First-principles data

At the r2SCAN+rVV10 level, CaCoF4 (space group I41/a, No. 88) shows a maximum site-projected spin moment of 2.653 Bohr magnetons.

According to r2SCAN, Fe2CoNi3(11-20) (space group P-3m1, No. 164) (d_slab = 6.2 Å) has a total magnetic moment per atom of 1.69 Bohr magnetons per atom.

At the HSE06 level, the (010) surface of La3AuAg3 (space group Imm2) (9.4 Å film) shows a theoretical band gap of 0.00 eV.

According to PBEsol, the (11-20) surface of Hf4GaAsN2 (space group P-6m2) (4.9 Å film) has a D(E) averaged from about 0.2 eV below to about 0.2 eV above EF of 0.493 states/eV per atom.

At the vdW-DF3-opt2 level, the (10-10) surface of Hf3Ti3Ge2Si (space group P-62m) (12.1 Å film) shows a D(E) averaged from about 0.2 eV below to about 0.2 eV above EF of 0.915 states/eV per atom.

According to N12-SX, ordered HgS0.5Te0.5(110) (space group I-42d, No. 122) (d_slab = 4.4 Å) has an E_vac − E_VBM of 5.48 eV.

According to PBEsol+SOC, Mg3VRh4(110) (space group P4/mmm, No. 123) (d_slab = 4.3 Å) (remark: doubtful: it includes the strain energy of another functional's geometry) has a surface energy of 1.71 J/m^2.

According to SevenNet-l3i5 (machine-learned potential), ordered Ba0.5Sr0.5LaF5 (space group I4/mmm, No. 139) (remark: doubtful: the cell and its end members may not have kept one structure) has a ΔE_mix vs. P4/mmm BaLaF5 and P4/mmm SrLaF5 of 3.856 meV/atom.